Calculated properties

amorphous In-Zn oxide (In:Zn = 2:1), O atom (bonded to 3 In and 1 Zn at 1.98 to 2.22 Å), defect-free, quenched sample 4; HSE06 on r2SCAN geometries (remark: such values missed their lab check; a learned potential made the glass); ¹⁷O quadrupolar coupling constant C_Q 0.60 MHz
AlN, Ca_Al–Sc_Al center, charge -1, atom: N with 2 Al at 1.82 Å, 1 Sc at 2.00 Å and 1 Ca at 2.20 Å, 2.0 Å from the defect; HSE06 ΔSCF on r2SCAN geometries (remark: such values missed their lab check); N 1s BE shift vs. pristine crystal -1.64 eV
S at the (21-31) twin boundary in hcp Ru, one solute atom per 0.93 nm²; r²SCAN (remark: not checked against measurements; the host has moments that may be an artifact); surface segregation energy from a substitutional site in bulk Ru, solute at its most stable site on either fracture surface (negative if bound) -5.10 eV
a-GeSe2, reaction Ge-Se + H2O → Ge-OH + H-Se of one molecule with one Ge-Se bond, at one 2.4 Å bond picked for a low product, with the attacked Ge bonded to 4 Se, and the leaving Se to 1 Se and 1 Ge at an angle of 108° to the bond; rev-vdW-DF2 on r2SCAN+rVV10 geometries (remark: not checked against measurements; a learned potential made the glass); encounter complex energy relative to the infinitely separated molecule and glass -0.21 eV
alpha-Al2O3 (space group R-3c), Na on Al's site, charge +1, spin 3/2, about C3 symmetry, nucleus: Na with 6 O at 2.12 to 2.23 Å, part of the defect, 2.12 Å from the atom with the most spin; PBEsol on HSE06 geometries (remark: the ground state is unsure); ²³Na quadrupolar coupling constant C_Q 2.33 MHz; local spin population from Voronoi analysis 0.034 electrons
HfO4Si (space group I41/amd), Al_Si–Va_O center, charge 0, spin 1/2, about Cs symmetry, nucleus: Hf with 7 O at 2.05 to 2.24 Å, 3.64 Å from the atom with the most spin; HSE06 (remark: the isotropic part lacks core polarization); smallest-magnitude principal value of the ¹⁷⁷Hf hyperfine tensor 65.4 MHz; principal component of A(¹⁷⁷Hf) with the second-largest magnitude 69.0 MHz; hafnium-177 hyperfine interaction tensor eigenvalue farthest from zero 94.2 MHz
gallium zinc oxide (amorphous, 1 Ga per 1 Zn), Zn atom (bonded to 4 O; 2.85 Å from the defect) at an O vacancy holding one H (charge +1; as H on metal; the missing O was bonded to 1 Ga and 2 Zn; nearest metals Zn at 2.0 Å, Ga at 2.1 Å, Zn at 2.3 Å, Ga at 2.9 Å and Ga at 3.2 Å); r²SCAN (remark: such values missed their lab check; a learned potential made the glass); ⁶⁷Zn NQCC (C_Q) 19.8 MHz; asymmetry η_Q of the quadrupole coupling tensor 0.68
arsenic vacancy near the HfO2/GaAs(110) interface, 3.1 Å into the GaAs from interface 1, the upper (110) face of GaAs against HfO2, at a site bonded to 4 Ga, Fermi level at the VBM of GaAs, against grey As; HISS (remark: one site in one model; the defect moves or rebonds away from this site; not checked against measurements); E_form(q = +1) 1.86 eV; E_form(q = 0) 2.88 eV; E_form(q = -1) 3.58 eV; E_form(q = -2) 5.20 eV
gaseous C2F5CH2OH, name: 2,2,3,3,3-pentafluoro-1-propanol; CCSD(T)//ωB97X-D3(BJ) (remark: not checked against measurements); EA (adiabatic, anion made up of loosely associated fragments) 0.21 eV; vertical detachment energy (VDE) of the anion as a loosely bound fragment complex 4.71 eV
amorphous In-Ga oxide (In:Ga = 1:2), Ga atom (with a share of the trapped electrons; neighbours O at 1.83, 1.92 and 1.98 Å; nearest metal Ga at 2.47 Å; 1.69 Å from the defect) at an O vacancy (charge 0; the missing O was bonded to 2 Ga; nearest metals Ga at 1.6 Å, Ga at 1.7 Å, Ga at 2.6 Å, In at 3.3 Å and In at 3.5 Å); HSE06 on r2SCAN geometries (remark: such values missed their lab check; a learned potential made the glass; the sign means little, as η is near 1); nuclear quadrupole coupling constant C_Q of ⁷¹Ga 26.7 MHz; asymmetry η_Q of the quadrupole coupling tensor 0.90
isolated Al_ad on Co(0001) (biaxial tension, ε = 1.5%); r2SCAN+rVV10 (remark: this method missed its lab check on metal adatoms); E_ad, free-atom reference (negative for exothermic adsorption) -3.924 eV
transition state for the gas-phase ligand-exchange reaction InCl3 + SiH(CH3)3 → InHCl2 + SiCl(CH3)3, on the singlet surface; ωB97X-D3(BJ); breaking indium–chlorine bond distance 2.43 Å; In-Cl Mayer bond order (breaking bond) 0.59; breaking silicon–hydrogen bond distance 1.82 Å; Si-H Mayer bond order (breaking bond) 0.39; forming In–H bond length 1.79 Å; Mayer bond order of the forming In-H bond 0.52
aqueous cleavage of the Si-O bond of SiF3-OAl(OH)3⁻ (a cluster model of a silicate of Al) by HF with H3O⁺, reactants plus 3 explicit H2O, preformed etchant complex conc. 1 M, associative mechanism; LC-ωPBE-D3(BJ)/SMD//B3LYP-D4 (remark: this method missed its lab check; includes the metal's uptake of water; the metal may hold too few waters; forms with a further bridge, which can be much lower, were left out); Int3 adduct free energy vs. free reactants (25 °C) -44.3 kJ mol⁻¹; G(INT4, adduct) − G(separated reactants) at 25 °C -62.7 kJ mol⁻¹; free energy of TS5 (Si-O bond breaking) at 25 °C with respect to the separated reactants -17.2 kJ mol⁻¹; product-complex free energy at 25 °C, referenced to the free reactants -27.7 kJ mol⁻¹
the reactant complex of the gas-phase ligand exchange YCp3 + AlCl3 → YCp2Cl + AlCpCl2, singlet; PBE0-D3(BJ)//ωB97X-D3(BJ) (remark: not checked against measurements); relative enthalpy ΔH at 298 K (isolated reactants taken as zero) -95.2 kJ mol⁻¹
gaseous SnBr3, name: tin tribromide; binary-encounter-Bethe (BEB) theory on G0W0 levels//ωB97X-D3(BJ) (remark: not checked against measurements); Maxwellian EII rate coefficient at kT_e = 2 eV 6e-16 m³/s; Maxwellian EII rate coefficient at kT_e = 3 eV 4.9e-15 m³/s; Maxwellian EII rate coefficient at kT_e = 5 eV 3e-14 m³/s; Maxwellian EII rate coefficient at kT_e = 10 eV 1.4e-13 m³/s
Sr and Ti co-doped wurtzite GaN (25% and 25% of cation sites, respectively), σ = 0, monodomain, single SQS configuration, Ga24Sr12Ti12N48; HSE06 (remark: not checked against measurements); elastic constant C11 214 GPa; elastic constant C12 114 GPa; elastic constant C13 96 GPa; elastic constant C33 201 GPa; elastic constant C44 61 GPa
Zr segregant at the coincidence interface between Ir(111) and β-Si3N4(0001), A = 1.60 nm² per solute, coincidence lattice of 25:3 surface meshes, azimuthal rotation 30°, Si3N4 strained by 3.2% and 3.2%; r²SCAN (remark: this method missed its lab check; an idealized interface, with no sites tried inside the Si3N4; the fracture surfaces are metastable; includes a transfer of charge that parted faces wouldn't have); Rice-Wang change in cleavage work per impurity atom (negative when embrittling), impurity left on the Si3N4 side of the cleaved interface 2.56 eV; change in Griffith work of interfacial separation due to the solute, per unit area, solute on the Si3N4 free surface after cleavage 0.26 J m-2
α-MoO3(010) (initially bare) at a coverage of 5.4 HBr/nm², reaction HBr(g) → HBr(surface, split or whole), 1.29 nm^2 surface supercell; RPBE//r2SCAN+rVV10 (remark: not checked against measurements; a rebuilt layer, which a real surface needn't reach; the slab may be too thin); coverage-averaged reaction energy, 0 → this coverage -0.16 eV; average ΔE of reaction over the coverage range from 3.1 per nm² to the present coverage -0.29 eV
[TeO2(C2H4NO2)2(OH)]− in water, distorted octahedral, singlet, ligand bound by 2 amine N and 1 carboxyl O; ligand, in any protonation state: glycinate; B3LYP-D4/C-PCM with no outer waters; highest normal-mode frequency (harmonic) 3733 cm^-1
β-Ga2O3 (space group C2/m), F_O–Li_Ga center, charge +1, spin 1, on the Ga site with 4 O at a mean 1.84 Å and the O site with 3 Ga at a mean 1.91 Å, about Cs symmetry, nucleus: Ga with 4 O at 1.83 to 1.86 Å, 3.27 Å from the atom with the most spin; r2SCAN on HSE06 geometries (remark: the isotropic part lacks core polarization; in a test radical the isotropic part was over 25% off the all-electron value); A_iso(⁶⁹Ga) -25.1 MHz; axial hyperfine coupling constant b of ⁶⁹Ga (with A∥ = a + 2b) 0.58 MHz
near-interface N DB (backed by 2 Si) in the SiO2/Si3N4 stack, 4.9 Å into the amorphous Si3N4 from interface 1, total charge +1, reaction: N-H → bare N + H on a nearby anion; r2SCAN + harmonic transition-state theory (remark: one path at one site in one model; the products have a lower arrangement; only H's modes are counted; no tunnelling; not checked against measurements); KIE (k_H/k_D) of the reverse reaction at 125 °C 3.7; KIE (k_H/k_D) of the reverse reaction at 400 °C 2.3
perovskite cell of 8 CaTiO3 units with 1 of its titanium atoms replaced by cerium, relaxed to zero stress, space group P1, pseudocubic a ≤ b ≤ c, monodomain at 0 K, strain clamped; LDA (remark: the same calculation in r2SCAN+rVV10 missed its lab check; the cell is polar, so this may be a frozen ferroelectric's response; r2SCAN+rVV10 overestimates undoped CaTiO3's permittivity); min. principal dielectric constant (static) 55.5; middle principal value of the diagonalised static permittivity tensor 67.7; static relative permittivity ε_r (maximum principal value) 79.7
reconstructed C54 TiSi2(001) slab with 7.7 Br per nm² adsorbed, removal of one surface atom as TiBr4(g), 1.57 nm^2 surface supercell; r2SCAN+rVV10 (remark: not checked against measurements; a rebuilt layer, which a real surface needn't reach; an upper bound); E_rem, lowest value among the sites found, any ligands sourced from the surface 1.49 eV
Ge, As_Ge–P_Ge center, net spin moment: 1 μB for charge +1, 0 μB for charge 0, metastable defect configuration for charge 0; HSE06 (remark: the pair isn't bound at some charges); (0/+) level relative to the valence band maximum 0.43 eV; donor ionization energy (0/+) 0.36 eV
B2Nb (space group P6/mmm), Mo_i center; PBEsol on r2SCAN geometries (remark: not checked against measurements; it pushes an atom of B off its site); solution energy of Mo relative to bulk Mo 9.88 eV
indium gallium oxide (amorphous, 3 In per 1 Ga), random O atom, in the absence of defects; r2SCAN with a full core hole (remark: such values missed their lab check; a learned potential made the glass); O K-edge XAS onset energy averaged over the 11 sites coordinated by 3 In (at a cross section of 0.25 Mb, broadened by 1 eV, aligned to the experimental ZnO peak) 531.39 eV; mean O K-edge onset energy of the 16 sites coordinated by 3 In and 1 Ga (at a cross section of 0.25 Mb, 1 eV broadening, aligned to the experimental ZnO peak) 532.11 eV; O K-edge XAS onset energy averaged over the 11 sites coordinated by 4 In (at a cross section of 0.25 Mb, broadened by 1 eV, aligned to the experimental ZnO peak) 531.63 eV; mean O K-edge onset energy of the 8 sites coordinated by 1 In and 2 Ga (at a cross section of 0.25 Mb, 1 eV broadening, aligned to the experimental ZnO peak) 532.29 eV; center of gravity of the O K-edge absorption from 528 to 548 eV (mean of 64 sites, 1 eV broadening, energy scale calibrated to the measured ZnO peak) 538.38 eV; O K-edge absorption centroid (528–548 eV, 1 eV broadening, calibrated to the measured ZnO peak, minimum over 64 sites) 537.93 eV
single S adatom on bare CoSi2(111), ending in a Si-Co-Si trilayer; transition-state theory on r2SCAN+rVV10 (remark: this method missed its lab check on barriers); adatom hop rate per path along the easy diffusion direction at 25 °C 2.8e+08 s⁻¹; adatom hop rate per path along the easy diffusion direction at 100 °C 1.9e+09 s⁻¹; adatom hop rate per path along the easy diffusion direction at 250 °C 1.6e+10 s⁻¹; adatom hop rate per path along the easy diffusion direction at 400 °C 5.4e+10 s⁻¹
first intermediate in the aqueous cleavage of the Ge-Ge bond of GeH(GeH3)(OH)-GeH3 (a cluster model of germanium) by F⁻ with NH4⁺, 3 further explicit waters, etchant at 1 mol/L, its parts already together, direct path with no adduct; at this point: with the bond broken and a new group on the center; B3LYP-D4/C-PCM; d(Ge–Ge) for the bond to the leaving group 4.251 Å; Ge-F bond length (entering group) 1.828 Å; angle between the newly bound group and the leaving group at the reaction center 95 degrees
AlNi (space group Pm-3m), vacancy-mediated beryllium diffusion, occupying the Ni lattice site, associated with a missing Ni atom; r²SCAN (remark: not checked against measurements; an upper bound; activation energies built on it missed their lab check); migration barrier in all three dimensions 2.61 eV; E_saddle,max (solute hops) − E_min (solute–vacancy pair) 1.40 eV
the aqueous cleavage of the Ge-Si bond of GeH(SiH3)(OH)-SiH3 (a cluster model of SiGe) by F⁻ with NH4⁺, 3 further explicit waters, etchant at 1 mol/L, its parts already together, an alternative to the lowest path found, direct path with no adduct; PBE0-D3(BJ)/SMD//B3LYP-D4 (remark: this method missed its lab check; ωB97M-V's barriers for Ge and SiGe are far above those from measured etch rates); Gibbs energy of activation at 25 °C taken as the largest increase from the reactants or any preceding minimum 142.4 kJ mol⁻¹
single Mo_ad on Mo-substituted Cu(111) (top-layer Mo atomic fraction 0.25); transition-state theory on PBEsol (remark: not checked against measurements; a lower route may have been missed; functionals disagree on its spin; the added element's arrangement is assumed); adatom hop rate per path along the easy diffusion direction at 25 °C 2.9 s⁻¹; adatom hop rate per path along the easy diffusion direction at 100 °C 820 s⁻¹; adatom hop rate per path along the easy diffusion direction at 250 °C 520000 s⁻¹; adatom hop rate per path along the easy diffusion direction at 400 °C 1.9e+07 s⁻¹
bare GaN (10-10) substrate, surface N atom (bonded to Ga, and to C of the adsorbate; 1.9 Å above the adsorbate-free surface's top heavy atom) beside reacted W(CO)6 (split into C6O5W (on Ga and N) and O (on Ga)), areal coverage of 1.01 per square nanometer; HSE06 ΔSCF on r2SCAN+rVV10 geometries (remark: its lab check passed, but had no case like this; other products may be lower); N 1s binding energy (referenced to the vacuum level of the adsorbate-free surface, calibrated to one measured line) 403.21 eV; E_B(N 1s) − E_B(substrate N 1s) 1.42 eV